{"formula": "clean Rh(111)", "case": "surface Rh atom (bonded to 9 Rh, and to Cl of the adsorbate; level with the adsorbate-free surface's top heavy atom; one of 6 alike) beside reacted Si2Cl6 (split into 2 × Cl2Si (on Rh) and 2 × Cl (on Rh)), coverage 1.01 per nm²", "xc": "r²SCAN+rVV10", "remark": "other products may be lower", "shortest bond length Rh-Rh [Å]": 2.65, "longest bond length Rh-Rh [Å]": 2.71, "bond length Rh-Cl (to the adsorbate) [Å]": 2.45}